First-principles data

mBJ predicts that ScGe$_3$O$_6$H$_3$ (space group R3m, No. 160) has an electron effective mass m* of 0.98 m₀.
r2SCAN+D3(BJ) gives C$_2$H$_6$N$_4$Se$_2$ (space group P2$_1$/c, No. 14) (at 3 GPa) an electron effective mass m* of 2.24 m₀.
r2SCAN+rVV10 predicts that C$_8$H$_{10}$N$_2$O$_6$ (space group P1, No. 1) has an electron effective mass m* of 5.66 m₀.
r2SCAN+D3(BJ) predicts that C6H10Br2HgN2S4 (space group P-1) has an electron effective mass m* of 2.43 m₀.
PBEsol predicts that Cd$_6$S$_2$Se$_3$Te (space group Pm, No. 6) (+1.6% uniaxial strain along [001]) (remark: doubtful: the gap is so narrow that the bands may be inverted) has an electron effective mass m* of 0.06 m₀.
GFN1-xTB (tight binding) gives willemite-II Si$_3$N$_4$ (space group I-43d, No. 220) (+1.5% biaxial strain in the (001) plane, other dimensions held) an electron effective mass m* of 0.77 m₀. In experiments on Si3N4 (amorphous), the electron mass is 0.5 m_e (film, approximate value).
r²SCAN gives BaCaBiBr (space group R-3m, No. 166) (-3% uniaxial strain along [1-100]) (remark: doubtful) an electron effective mass m* of 0.68 m₀.
TASK predicts that GaAl$_7$P$_2$As$_6$ (space group Pm, No. 6) (remark: doubtful) has an electron effective mass m* of 0.33 m₀.
r²SCAN gives Rb$_2$Ag$_2$HfS$_4$ (space group C222, No. 21) an electron effective mass m* of 0.39 m₀.
PBEsol+D3 gives In$_2$GaAlN$_4$ (space group Imm2, No. 44) (+2% biaxial strain in the (001) plane) an electron effective mass m* of 0.13 m₀.
r²SCAN predicts that Cd2Ge3O8 (space group C2/m) has an electron effective mass m* of 0.26 m₀.
GLLB-SC predicts that ZrTi$_2$Pt$_3$Si$_3$ (space group P3m1, No. 156) has an electron effective mass m* of 0.53 m₀.
PBEsol predicts that PbZn3Se3Te (space group Pmm2) has an electron effective mass m* of 0.48 m₀.
PBEsol predicts that LuGaO3 (space group Imma) has an electron effective mass m* of 0.37 m₀.
PBEsol predicts that MgP$_2$O$_6$ (space group C2/m, No. 12) has an electron effective mass m* of 0.47 m₀.
HSE06+D3 gives C$_{16}$H$_2$Br$_2$F$_{10}$N$_4$ (space group P-1, No. 2) (at 6 GPa) an electron effective mass m* of 3.03 m₀.
optB88-vdW predicts that Ca3PClBr2 (space group P4/mmm) has an electron effective mass m* of 0.40 m₀.
AM05+U predicts that FrCrSe$_2$ (space group R-3m, No. 166) has an electron effective mass m* of 0.28 m₀.
PBEsol predicts that MgCd$_2$WN$_4$ (space group I-42m, No. 121) has an electron effective mass m* of 0.53 m₀.
r²SCAN predicts that LaBi$_2$O$_4$Cl (space group P4/mmm, No. 123) (+1% biaxial strain in the (001) plane, other dimensions held) has an electron effective mass m* of 0.31 m₀.
PBEsol predicts that B7N2P2As3 (space group Cm) has an electron effective mass m* of 0.50 m₀.
HSE06 gives K2NaLaF6 (space group I4/m, no. 87) (ε_biax = +1.5% in the (001) plane) an electron effective mass m* of 0.57 m₀.
LDA (VWN) predicts that elpasolite Cs$_2$KGaF$_6$ has an electron effective mass m* of 0.46 m₀.
r²SCAN gives NaIn$_2$Br$_3$ (space group Immm, No. 71) an electron effective mass m* of 0.44 m₀.